With vdW-DF2, we obtain for Mo(CO)6 adsorbed on Mo(110), with half a layer of O in threefold hollows (2×1) (coverage 0.89 per nm², intact) (remark: at best metastable, as a reacted form is lower in r2SCAN+rVV10) a shortest bond from adsorbate C to surface Mo of 2.15 Å.